{"formula": "GaAs(110) (clean surface)", "case": "surface As atom (bonded to 3 Ga, and to Si of the adsorbate; 0.4 Å below the adsorbate-free surface's top heavy atom) beside reacted SiH2I2 (split into H2ISi (on As) and I (on Ga)), coverage 0.74 per nm²", "xc": "r2SCAN+rVV10", "remark": "other products may be lower", "shortest bond length As-Ga [Å]": 2.45, "longest bond length As-Ga [Å]": 2.55, "bond length As-Si (to the adsorbate) [Å]": 2.33}